Calculated properties

- Rh(111) (clean surface), surface Rh atom (bonded to 9 Rh, and to 2 C of the adsorbate; 0.2 Å above the adsorbate-free surface's top heavy atom; one of 2 alike) beside intact adsorbed thiophene, adsorption density 1.01 nm⁻²: r²SCAN ΔSCF on r²SCAN+rVV10 geometries (remark: its lab check passed, but had no case like this; at best metastable, as a reacted form is lower) rhodium 3d5/2 electron binding energy below the Fermi level after calibration against a single experimental peak 307.28 eV, Rh 3d5/2 binding energy shift relative to the substrate peak 0.06 eV, initial-state component of the Rh 3d5/2 binding energy shift with respect to the substrate line -0.22 eV, Rh 3d5/2 final-state shift vs. the substrate line 0.28 eV